DFT results

Q: What does DFT-PBEsol give for Sr$_{2}$HfSe$_{4}$ (space group Pbam)?
A: The electron effective mass m* is 0.46 m_0.

Q: What does MACE-MPA-0+D3(BJ) (machine-learned potential) give for ordered MoS$_{0.5}$SeTe$_{0.5}$ (space group R3m) (biaxially strained by -1.2% in the (0001) plane)?
A: The minimum optical phonon frequency ω$_{min}$ at the Γ point (imaginary modes negative) is 19.14 1/cm.

Task: estimate the PET-MAD-S 1.6 (machine-learned potential) result for Mg$_{4}$LaY (space group F$\bar{4}$3m).
Answer: volume per atom 27.1 Å³/atom

As measured, unstrained ZnO (wurtzite, P63mc) has a band gap of 3.2 eV.
Task: estimate the TASK result for B4 zinc oxide (biaxially strained by -0.8% in the (10$\bar{1}$0) plane).
Answer: computed energy gap 2.04 eV